First-principles data

[DFT (PBEsol)] ScZn₂BiO₆ (space group R3) (remark: doubtful): total (electronic + ionic) dielectric constant = 22.1
[DFT (PBEsol)] Sc₄Al₃ (space group P6/mmm): DOS near EF (about ±0.2 eV) = 1.226 states/eV per atom, Hill shear modulus = 44.53 GPa, VRH Young's modulus = 111.9 GPa, elastic stiffness c11 = 151.8 GPa, elastic stiffness c12 = 46.44 GPa, elastic stiffness c13 = 45.29 GPa
[N12-SX] K₂HfH₆ (space group P6̄2m): theoretical lowest direct band-gap energy E_dir = 5.357 eV
[hybrid DFT (HSE06)] IrAg₇ (space group Fm3̄m), under biaxial strain of -1.5% in the (001) plane: volume = 16.9 Å3/atom
[DFT (PBEsol)] Y₂Sc₆C (space group Fm3̄m), constrained to the Y₂Sc₆O lattice: resistivity ρ at 300 K = 92.7 micro-ohm cm
[DFT (PBEsol)] Hf₂TaMo₃ (space group P4mm): ΔHf = -0.08 eV/atom
[DFT-LDA] TaAu (space group P4/nmm): DOS near EF (about ±0.2 eV) = 0.965 states/eV per atom, avg. Fermi velocity vF = 2.954 10⁵ m/s
[r2SCAN+D3(BJ)-ATM] MgLiAgTiSe₄ (space group I4̄): electron effective mass = 0.89 m0
[DFT (PBEsol)] KVCl6 (space group R-3) (remark: doubtful): directionally averaged hole effective mass (harmonic mean) = 1.993 m0
[evGW0@r2SCAN] NbRhSn half-Heusler, [111] axis strained uniaxially by +0.75%: theoretical lowest direct band-gap energy E_dir = 1.560 eV
[hybrid DFT (HSE06)] Co₈B₃C (space group P422) (remark: doubtful: it relaxed to a cell whose proportions differ from the given one's by over 8%): ΔHf = 0.03 eV/atom
[hybrid DFT (HSE06)] KBeAs (space group P-6m2) (remark: doubtful): electron effective mass = 0.46 m0
[rMS-RPBEl] CdAu₂Al (space group P4/mmm): volume = 17.6 Å3/atom
[hybrid DFT (HSE06)] CsSrIrH₆ (space group F4̄3m), constrained to the CsBaIrH₆ lattice: theoretical energy band gap = 4.20 eV
[vdW-DF-cx] LiTiPdAl (space group F-43m): lowest ω_opt(Γ) (< 0 if imaginary) = 207.4 cm^-1
[DFT (r2SCAN)] CaZnAl₆ (space group P4/mmm): volume = 19.7 Å3/atom
[r2SCAN+SOC] W₂Mo₄C₅Si (space group P3m1): theoretical energy band gap = 0.00 eV
[HISS] RhZn2In (space group I-4m2): theoretical energy band gap = 0.00 eV
[DFT (PBEsol)] La4CdNiO4 (space group Cmmm): bulk modulus B0 = 60 GPa
[PET-OMAD-S+D3(BJ) (machine-learned potential)] Mg2Al2Se3Te2 (space group P-3m1): lowest ω_opt(Γ) (< 0 if imaginary) = 32.43 cm^-1
[vdW-DF3-opt1] BaCaAs2 (space group P-6m2): ΔHf = -1.13 eV/atom
[DFT (PBEsol)] ordered CdSn₀.₅Ge₀.₅P₂ (space group I4̄) (remark: doubtful): average high-frequency dielectric constant = 13.00, mean long-wavelength refractive index = 3.606
[DFT (PBEsol)] NbVN₂ (space group P3m1): lowest ω_opt(Γ) (< 0 if imaginary) = 114.7 cm^-1, e-ph resistivity at 300 K (I ∥ ab) = 75.95 micro-ohm cm, phonon resistivity ρph parallel to c at T = 300 K = 77.06 micro-ohm cm, electron-phonon coupling strength λ = 0.784, conduction-electron mean free path at 300 K = 2.243 nm
[r2SCAN0] LiAgO (space group F4̄3m): theoretical energy band gap = 1.07 eV